Calculated properties

| formula | space group | system | method | strain energy Es [meV/atom] | average in-plane stress (σxx + σyy)/2 (tensile > 0) [GPa] |
|---|---|---|---|---|---|
| Al2B3N5 | #160 | (0001)-plane biaxial strain: -1.5% | DFT-PBEsol | 7.293 | -10.47 |
| Y4Au3Li intermetallic | #123 | (001)-plane biaxial strain: +1.2% | PET-OMat-S (machine-learned potential) | 1.812 | 1.033 |